Computed values

compound	method	remark	EF − Ev at the interface [eV]
crystalline Au on amorphous Al2O3, with 4.5 interfacial O atoms per nm²	r2SCAN with HSE06 band edges	a learned potential made the glass; doubtful	1.655
crystalline MoAlN2 on amorphous Al2O3	r2SCAN with HSE06 band edges	a learned potential made the glass; doubtful	4.997